Computed values

rubidium indium telluride (RbInTe) (Cmcm, orthorhombic) was studied in r2SCAN+rVV10, where its α<sub>s</sub> (opaque sample) equals 70 %, its VLT (10 nm film) equals 76 %, its width of the hyperbolic region equals 0.46 eV and its mean imaginary part of the interband dielectric function from 800 to 2500 nm equals 5.7.
PdCuAg<sub>14</sub> intermetallic (Amm2, orthorhombic) was studied in r2SCAN, where its Pd 4d contribution to N(E<sub>F</sub>) in states per eV per Pd atom equals 0.26, its Cu 3d contribution to N(E<sub>F</sub>) in states per eV per Cu atom equals 0.10 and its Ag 4d contribution to N(E<sub>F</sub>) in states per eV per Ag atom equals 0.043.